Simulation summary

SSe3WZr in #164, m/n superlattice, m = 2, n = 2
functional: optB88-vdW
remark: doubtful: it includes the strain energy of another functional's geometry
formation enthalpy: -0.9 eV/atom

AlInB2Sb4 in P-4m2, 1 + 1 superlattice
functional: PET-MAD-S 1.6 (machine-learned potential)
formation enthalpy: 0.2 eV/atom

GeSiZr in #43
functional: PET-MAD-S 1.6 (machine-learned potential)
formation enthalpy: -0.5 eV/atom

Bi2O2Te (bismuth oxytelluride) in #139
functional: PBE+D3
remark: doubtful: it includes the strain energy of another functional's geometry
formation enthalpy: -0.9 eV/atom

Fe2NbRu2Sc2Ta in #99, m/n superlattice, m = 1, n = 1
functional: SevenNet-l3i5 (machine-learned potential)
formation enthalpy: -0.4 eV/atom

HfSTe in #156
functional: r2SCAN meta-GGA
remark: doubtful: it includes the strain energy of another functional's geometry
formation enthalpy: -1.4 eV/atom

Ag2AsK4P in #12, m/n superlattice, m = 2, n = 2
functional: DFT (PBE)
formation enthalpy: -0.4 eV/atom

CGePb4Sn2 in #115, m/n superlattice, m = 3, n = 3
functional: PET-OMAD-S (machine-learned potential)
formation enthalpy: 0.7 eV/atom

SnBiSbTe4, sheet
functional: optB88-vdW
remark: doubtful: it includes the strain energy of another functional's geometry
formation enthalpy: -0.2 eV/atom

AlN3Y2 in #164
functional: PET-OMAD-S (machine-learned potential)
formation enthalpy: -1.5 eV/atom

AgLi2Sb in #225
functional: DFT (PBEsol)
remark: doubtful: the cell's symmetry or starting geometry may have kept it from a lower structure
formation enthalpy: -0.4 eV/atom

N2NbZr in #12
functional: TPSS
remark: doubtful: it includes the strain energy of another functional's geometry
formation enthalpy: -1.4 eV/atom

SbBiSeTe2, sheet
functional: PBE+D3(BJ)
formation enthalpy: -0.2 eV/atom

BiCd2Cl in #187
functional: DFT (PBE)
formation enthalpy: -0.3 eV/atom

CdSSeSn in #156, m/n superlattice, m = 3, n = 3
functional: PET-OMat-S (machine-learned potential)
formation enthalpy: -0.4 eV/atom

Mn3PbSnV3 in #187, m/n superlattice, m = 1, n = 1
functional: DFT (PBE)
remark: doubtful: it includes the strain energy of another functional's geometry
formation enthalpy: 0.2 eV/atom